Computed values

When aqueous [Ni(C2H4NO2)3]⁻ (octahedral, triplet, ligand bound by 3 amine N and 3 carboxyl O; ligand, in any protonation state: glycinate) is calculated with B3LYP-D4/C-PCM with 12 explicit outer waters, the average Ni–O(carboxyl) bond length is 2.102 angstrom, the mean nickel–amine nitrogen bond length is 2.110 angstrom, the number of hydrogen bonds donated to outer-sphere water molecules is 3 and the count of accepted hydrogen bonds from outer-sphere water is 10.